{"compound": "MgZrZn2", "space_group": "P4/mmm, no. 123", "system": "(110) facet, 6.5 Å thick film", "method": "DFT-r2SCAN", "mean distance to the nearest neighbour [Å]": 2.814, "distance between the film's outermost nuclei [Å]": 4.803, "shortest distance between two atoms [Å]": 2.759}
{"compound": "Bi2Te3", "space_group": "R3m", "system": "sheet, 1 layer", "method": "HLE17", "ionization potential [eV]": 6.65, "experiment": "Bi2Te3 (R-3m): ionisation energy = 5.3 eV (photoemission threshold)"}
{"compound": "MgZrAu6", "space_group": "C2/m, no. 12", "system": "Ta-for-Zr substitution, substitution level 1/4", "method": "DFT-HSE06", "density of states within about 0.4 eV of the Fermi level [states/eV per atom]": 0.274}
{"compound": "Cd2GeAs4", "space_group": "Pnma, no. 62", "system": "Pb-for-Ge substitution, substitution level 1/4", "method": "DFT (LDA)", "remark": "doubtful: it includes the strain energy of another functional's geometry", "substitution energy [eV]": 0.75}
{"compound": "Sc4PS2", "space_group": "Cmcm", "method": "DFT-r2SCAN", "calculated band gap [eV]": 0.00}
{"compound": "α-Zr2N2S", "system": "(11-20) facet, 7.2 Å thick film", "method": "HLE17", "ionization potential [eV]": 5.45}
{"compound": "Zn7S2Te5", "space_group": "R3m, no. 160", "system": "neutral S vacancy (site 1 of 2), 42-atom supercell", "method": "DFT-r2SCAN", "mean outward shift of the defect site's first shell of neighbours [Å]": 0.118, "largest shift of a host atom [Å]": 0.809}
{"compound": "Ge3SSeTe", "space_group": "Cm, no. 8", "system": "(010) facet, 5.9 Å thick film", "method": "r²SCAN+rVV10", "ionization potential [eV]": 4.87}